Simulation summary

Task: estimate the r²SCAN, averaged at 300 K, over all directions result for pyrochlore indium digermanate.
Answer: direction-averaged hole mass 4.03 m0

Q: What does HSE give for indium(III) phosphate (InPO4) (space group Pnma, #62)?
A: The magnetization M is 0.00 Bohr magnetons per atom.

Task: estimate the the bands' velocities (r²SCAN, with PBEsol's spin-orbit correction) result for NaIrO3 (space group Cmcm).
Answer: ħω_p (r²SCAN) 2.30 eV

Task: estimate the Boltzmann equation in r²SCAN result for Cu2CdSiSe3S (space group Cm, #8).
Answer: fractional contribution of intermode tunnelling to κph at T = 300 K from the phonon Boltzmann equation in r2SCAN 3.19 %, r2SCAN Boltzmann-transport lattice thermal conductivity anisotropy (highest/lowest direction) at 300 K 1.19, 300 K lattice thermal conductivity (LTC) in the lowest-κ direction from r2SCAN Boltzmann transport calculations 2.91 W/(m·K), mean fractional phonon linewidth at T = 300 K from r²SCAN Boltzmann transport calculations 3.46 % and average κL at 300 K (BTE, r2SCAN) 3.24 W/(m·K)